Crystal & Symmetry & System & Method & Remark & Result \\
\hline
normal spinel magnesium aluminium oxide & - & Ti_Al & DFT-HSE06 & this method missed its lab check on levels & emission linewidth at 300 K for hole capture by the 0 charge state 0.77 eV \\
Zn4SeS3 & P-43m & interstitial Ti, an ordered alloy & DFT-HSE06 & a lower state may be missing; this method missed its lab check on levels & emission linewidth at 300 K for hole capture by the +1 charge state 0.30 eV \\